DFT results

Compound, System, Functional, Remark, d(Ni–C) at the transition state for the bond being cleaved [angstrom], "abs(ν_imag) at the TS, rigid slab [cm^-1]", q_Bader(ads) at the TS [e], Change in forward activation energy on including zero-point energy [eV]
reaction Ni(CO)* → Ni* + CO* on Ni-terminated δ-Ni2Si(100) (axes b < a < c) precovered with 15.3 Si per nm², in-plane cell area 1.05 nm², rev-vdW-DF2, "the barrier may be far too high, as the path may not begin at the reactant's lowest pose", 2.46, 77, -0.93, -0.03